Computed values

- Ta3Ni9Al4 (Pm-3m, cubic): r2SCAN ρ 9.67 g/cc, energy above the lowest-energy combination of other phases 80 meV atom⁻¹, cohesion energy 5.42 eV per atom, DOS at EF 0.61 per eV per atom
- Mn2B (P6222): r2SCAN maximum on-site magnetic moment 2.55 Bohr magnetons, spontaneous magnetization 0.00 T, absolute value of the spin polarization at EF 0.00 %, min(E_non-FM) − EFM -315 meV per magnetic atom
- ScGe3N5 (P3m1, trigonal): r2SCAN cell volume per atom 11.4 Å³ per atom
- CuCoF3 (P21/c, monoclinic): r2SCAN+U calculated band gap Eg 0.00 eV
- BaCu4N2 (R-3m, rhombohedral): r2SCAN magnetization M 0.00 μB per atom
- LuZrO3F (R-3m, rhombohedral): r2SCAN ρ 7.90 g/cc, cohesion energy 7.13 eV per atom
- Mn7Co9B4 (Cmmm): r2SCAN cell volume per atom 10.3 Å³ per atom
- BiScTe3 (R-3m, rhombohedral): r2SCAN+rVV10 E_form -0.82 eV per atom
- Y2NiBi4 (P4/nmm, tetragonal): r2SCAN+rVV10 cell volume per atom 26.5 Å³ per atom
- Cs10CrAs14O4I2(010) surface (P1, triclinic), without spin polarization: r2SCAN+rVV10 (remark: may be polar) surface energy γ 0.23 J/m²
- LiCaAs (Pnma): r2SCAN+rVV10 bulk modulus K 47 GPa
- CuZnV2O6 (P1): r2SCAN+U E_form -1.98 eV per atom